Simulation summary

## vacant O site near the boundary between non-crystalline ZrO2 and non-crystalline SiO2, 0.3 Å into the amorphous ZrO2 from interface 1, total charge 0, reaction: the O vacancy + H2 → 2 H on its cations
r²SCAN+rVV10 results
remark: one path at one site in one model; the H2 is bound to the site; may include a change elsewhere in the stack; not checked against measurements
reverse reaction barrier: 1.29 eV

## zinc-blende SiGe (space group F-43m), interstitial Si, an ordered alloy, charge -1, spin 1/2, about C1 symmetry, nucleus: Si with 4 Ge at 2.40 to 2.41 Å, 2.96 Å from the atom with the most spin, mean of 2 alike
DD-PBE0 on HSE06 geometries results
remark: the state is in doubt; probably depends on the cell's size
net spin within the atom's Voronoi cell: 0.029 electrons